With r²SCAN, we obtain for a Sn_Al center in ZrRuAl (P31m, trigonal) (site fraction 1/9) a substitution energy of 0.3 eV.